Formula	Symmetry	Case	Functional	Result
Ga3Sr3N5	P-1, #2	-	HSE06	calculated direct band gap 2.55 eV; calculated Eg^SOC 2.55 eV
Ba4MgAg3	Pmm2	-	GGA-PBEsol	modulus of elasticity in shear 10 GPa; Young's modulus of elasticity 26 GPa
Ba2GeO4	Pna21	(001) surface	r²SCAN	surface energy σ 0.69 J/m^2
CdPt2Sb (110)	Pbcm, #57	-	r2SCAN+rVV10	surface energy σ 1.22 J/m^2